First-principles data

| compound | case | method | remark | isotropic hyperfine coupling constant of ¹⁰⁷Ag [MHz] | anisotropic ¹⁰⁷Ag hyperfine constant b (A_∥ = a + 2b) [MHz] |
|---|---|---|---|---|---|
| GaN (gallium nitride) | Ag interstitial defect (Ag_i), charge +2, spin 1/2, about Cs symmetry, nucleus: Ag with 5 N at 2.07 to 2.45 Å and 5 Ga at 2.35 to 2.57 Å, part of the defect, 2.07 Å from the atom with the most spin | r²SCAN on HSE06 geometries | transition-metal guests' couplings missed their lab check; the orbital term is left out, and may be large | -17.3 | -15.6 |
| ZnO (zinc oxide) | defect pair of an Ag-for-Zn substitution and an O monovacancy (Ag_Zn–V_O), charge +2, spin 1/2, about Cs symmetry, nucleus: Ag with 3 O at 2.04 to 2.13 Å, part of the defect and with the most spin | r²SCAN on HSE06 geometries | transition-metal guests' couplings missed their lab check; the orbital term is left out, and may be large | 54.4 | 22.1 |